Simulation summary

| compound | space group | system | functional | remark | quadrupole coupling eQVzz/h of ⁶³Cu [MHz] |
|---|---|---|---|---|---|
| quartz (silica) | P3221, No. 154 | Cu incorporated on the Si sublattice, charge +1, spin 2, about C2 symmetry, nucleus: Cu with 4 O at 1.74 to 1.99 Å, part of the defect and with the most spin | PBEsol on HSE06 geometries | not checked against measurements; a lower, rearranged state exists | 30.9 |